Calculated properties

SiO2 in Fd-3m, mobile electrons | HSE06+SOC | Seebeck coefficient S at T = 600 K and doping concentration 1e+18 cm⁻³ -518 uV/K | Seebeck coefficient S at T = 600 K and doping concentration 1e+19 cm⁻³ -322 uV/K | Seebeck coefficient S at T = 600 K and doping concentration 1e+20 cm⁻³ -142 uV/K
Rb2S2 in P-62m | r²SCAN+rVV10 and r²SCAN | max. longitudinal piezo coefficient e 0.04 C m⁻² | maximum longitudinal piezoelectric strain coefficient 3.2 pC/N | max. shear d coefficient 6.5 pC/N | hydrostatic d coefficient magnitude 0.0 pC/N | maximum g_33 over all directions 77.1 mV m/N | largest squared thickness coupling factor 0.1 %